DFT results

compound; space group; case; method; remark; result
Cs3InO3 (0 0 1); Cmce; -; DFT (r2SCAN); on (001), next to Cs and O; E_ads(dissociated H2, adjacent fragments, r2SCAN) -0.31 eV
MgO2Zn; I4_1/amd; -; r²SCAN+rVV10; -; magnetic moment 0.00 Bohr magnetons per atom
CdIr2Se4; Fd-3m; -; r²SCAN+rVV10; -; magnetic moment 0.00 Bohr magnetons per atom
Mn2V3; R-3m; -; DFT (r2SCAN); -; "ρ 6.75 g/cm3; E_coh per atom 4.24 eV atom⁻¹; DOS at EF 0.747 per eV per atom"
RbReF6; R-3; -; DFT (r2SCAN); the magnetic order is undecided; "largest local moment 0.91 μB; Js 0.18 T; FM stabilisation energy against the most favourable competing order 0.0 meV per magnetic atom"
AlNi5Si (1 0 2); P4/mmm; -; DFT (r2SCAN); -; surface formation energy 2.25 J m⁻²
B2GeMn5 (0 0 1); I4/mcm; slab: large; RPBE; -; "DFT-RPBE adsorption energy E_ads of H -0.41 eV; DFT-RPBE adsorption energy E_ads of N -1.38 eV; RPBE adsorption energy difference E_ads(H) − E_ads(N) 0.98 eV"
ScHf2IrGeAs; Pmmn; -; DFT (r2SCAN); -; magnetic moment 0.00 Bohr magnetons per atom
AsLu3Se3; I4_132; -; DFT (r2SCAN); -; "modulus of elasticity in shear 40 GPa; Young's modulus (Y) 97 GPa"
Ga5Ni6Zn; P-3m1; -; DFT (r2SCAN); -; E_form -0.35 eV atom⁻¹
CuMnO3; P-1; -; r²SCAN+U; -; magnetic moment 0.40 Bohr magnetons per atom
BeKN; Cmce; -; hybrid DFT (HSE06); -; computed minimum direct band gap 2.75 eV